Compound & System & Method & Remark & Log10 of the net rate per site in s⁻¹, ignoring competing reactions (150 °C) & Log10 of the net rate per site in s⁻¹, ignoring competing reactions (250 °C) & Log10 of the net rate per site in s⁻¹, ignoring competing reactions (350 °C) \\
\hline
amorphous SiO2 with 4.1 OH per nm² & reaction [C4H9O3P]H* + RuCp2 → [C4H9O3P]Ru(C5H5)* + CpH (RuCp2 = bis(cyclopentadienyl)ruthenium) at a full inhibitor layer of butylphosphonic acid (bound by BuPO3H2 + OH* → PC4H10O3* + H2O; 3.4 per nm²), 1.45 nm² cell, gas at 10 Pa & transition-state theory on r2SCAN+rVV10 & not checked against measurements; one patch of a glass that a learned potential made; the slab has a lower form; with estimated vibrations & -22.8 & -18.6 & -15.7 \\